a V_O–2H complex near the o-HfO2(100)/a-SiO2 interface (in o-HfO2, 0.3 Å away from interface 1) was studied in HSE (remark: one site in one model; not checked against measurements), where its total binding energy with respect to 2 isolated H atoms (positive = stable), with the charge state held at 0 equals 4.87 eV and its binding energy (positive if bound) relative to 2 free H atoms (Fermi level at the CBM of orthorhombic HfO2) equals 2.98 eV.
V_O with 2 added H near the a-HfO2/a-InGa3Zn2O8 interface (z = 1.4 Å into amorphous InGa3Zn2O8, with z = 0 at interface 1) was studied in r²SCAN (remark: one site in one model; includes a wider rearrangement of the stack; a lower structure may be missing; the passivant doesn't stay bonded at the defect; not checked against measurements), where its total binding energy with respect to 2 isolated H atoms (positive = stable), with the charge state held at +2 equals 4.52 eV, its E_bind(2 H) referenced to free atoms, positive for binding, at EF = EV of a-InGa3Zn2O8 equals 9.30 eV, its binding energy against dissociation into 2 free H atoms (positive = bound), at EF = EV + Eg/2 of amorphous InGa3Zn2O8 equals 7.59 eV and its total energy gain from adding 2 free H atoms, with the Fermi level at the bottom of the conduction band of amorphous InGa3Zn2O8 equals 5.88 eV.
Within HISS, V_O with 2 added H near the a-La2O3/a-HfO2 interface (z = 0.5 Å into amorphous HfO2, with z = 0 at interface 1) (remark: one site in one model; a lower structure may be missing; the passivant doesn't stay bonded at the defect; includes a wider rearrangement of the stack; its depth differs with its charge; not checked against measurements) is found to have an E_bind(2 H) referenced to free atoms, positive for binding, at EF = EV of a-La2O3 of 11.25 eV and a binding energy against dissociation into 2 free H atoms (positive = bound), at EF = EV + Eg/2 of amorphous La2O3 of 5.89 eV.
Within r²SCAN, an O vacancy with added 2 H near the interface of HfO2 on GaN(0001) (0.8 Å into the amorphous HfO2 from interface 1, the Ga face, (0001), of GaN against HfO2) (remark: one site in one model; includes a wider rearrangement of the stack; not checked against measurements) is found to have a total binding energy with respect to 2 isolated H atoms (positive = stable), with the charge state held at 0 of 4.99 eV and a binding energy relative to 2 free H atoms (positive if bound), Fermi level at the CBM of GaN of 4.99 eV.
a Zn vacancy with added 2 H near the interface of amorphous Al2O3 on ZnO(11-20) (2.3 Å deep in ZnO, measured from interface 1) was studied in HSE (remark: one site in one model; the defect moves or rebonds away from this site; not checked against measurements), where its total binding energy with respect to 2 isolated H atoms (positive = stable), with the charge state held at +2 equals 9.95 eV and its dissociation energy into 2 free H atoms, Fermi level at the VBM of ZnO equals 9.95 eV.
Within HSE, V_Si + 2 H near the Si2N2O/Si(001) interface (3.5 Å from interface 1 on the Si side) (remark: one site in one model; a broken-symmetry spin state; includes a wider rearrangement of the stack; not checked against measurements) is found to have a total binding energy with respect to 2 isolated H atoms (positive = stable), with the charge state held at 0 of 6.95 eV.
an S vacancy with 2 H atoms added near the interface between amorphous SiO2 and monolayer MoS2 (z = 1.5 Å into the MoS2 monolayer, with z = 0 at interface 1) was studied in r2SCAN+rVV10 (remark: one site in one model; not checked against measurements), where its total binding energy with respect to 2 isolated H atoms (positive = stable), with the charge state held at 0 equals 4.94 eV, its binding energy (positive if bound) relative to 2 free H atoms (Fermi level at the VBM of monolayer MoS2) equals 5.67 eV and its binding energy (positive if bound) relative to 2 free H atoms (Fermi level at mid-gap of monolayer MoS2) equals 4.94 eV.
Within r2SCAN+rVV10, an S vacancy with 2 H atoms added near the interface between amorphous HfO2 and monolayer WS2 (z = 1.5 Å into the WS2 monolayer, with z = 0 at interface 1) (remark: one site in one model; its depth differs with its charge; not checked against measurements) is found to have a total binding energy with respect to 2 isolated H atoms (positive = stable), with the charge state held at 0 of 5.43 eV.
V_O with 2 added H near the a-SiO2/a-InGaZnO4 interface (z = 5.6 Å into amorphous SiO2, with z = 0 at interface 2) was studied in HSE (remark: one site in one model; not checked against measurements), where its total binding energy with respect to 2 isolated H atoms (positive = stable), with the charge state held at +2 equals 3.89 eV and its total binding energy with respect to 2 isolated H atoms (positive = stable), with the charge state held at 0 equals 5.08 eV.
V_O with 2 added H near the a-ZrO2/a-SiO2 interface (z = 1.2 Å into amorphous ZrO2, with z = 0 at interface 1) was studied in HISS (remark: one site in one model; the defect moves or rebonds away from this site; a lower structure may be missing; the passivant doesn't stay bonded at the defect; a nearby site is lower; a lower state of another sort isn't counted; not checked against measurements), where its E_bind(2 H) referenced to free atoms, positive for binding, at EF = EV of a-ZrO2 equals 11.10 eV and its binding energy against dissociation into 2 free H atoms (positive = bound), at EF = EV + Eg/2 of amorphous ZrO2 equals 5.25 eV.
Within HSE, an O-vacancy–2H complex near the interface of a SiO2 overlayer on the polar GaN faces (a-SiO2/GaN(0001) Ga-face, interface 1, 2.5 Å into the a-SiO2) (remark: one site in one model; the defect moves or rebonds away from this site; not checked against measurements) is found to have a total binding energy with respect to 2 isolated H atoms (positive = stable), with the charge state held at +2 of 5.71 eV and an Eb(2 H), free-atom reference, positive if bound, EF = E_VBM + Eg/2 of GaN of 5.71 eV.
a V_O–2H complex near the o-Hf0.5Zr0.5O2(100)/a-SiO2 interface (in o-Hf0.5Zr0.5O2, 5.9 Å away from interface 1) was studied in HISS (remark: one site in one model; a broken-symmetry spin state; not checked against measurements), where its total binding energy with respect to 2 isolated H atoms (positive = stable), with the charge state held at -2 equals 5.87 eV.
a Si vacancy with added 2 H near the interface of SiO2 on the polar faces of 4H-SiC (0.7 Å deep in 4H-SiC, interface 1, Si-face (0001) 4H-SiC/SiO2) was studied in r²SCAN (remark: one site in one model; the defect moves or rebonds away from this site; includes a wider rearrangement of the stack; a broken-symmetry spin state; not checked against measurements), where its total binding energy with respect to 2 isolated H atoms (positive = stable), with the charge state held at 0 equals 7.51 eV and its binding energy (positive if bound) relative to 2 free H atoms (Fermi level at the VBM of 4H-SiC) equals 5.04 eV.